First-principles data

r2SCAN+rVV10 run on bare NiAl(110) surface, surface Al atom (bonded to 6 Ni and 2 Al, and to Cl of the adsorbate; 0.2 Å above the adsorbate-free surface's top heavy atom; one of 2 alike) beside intact adsorbed InCl3, adsorbed at an areal density of 1.08/nm² finished: minimum Al–Ni bond length = 2.50 Å, max. Al-Ni bond distance = 2.68 Å, smallest bond length d(Al–Al) = 2.89 Å, length of the longest aluminum–aluminum bond = 2.91 Å, interatomic distance of the Al-Cl bond (substrate to adsorbate) = 2.32 Å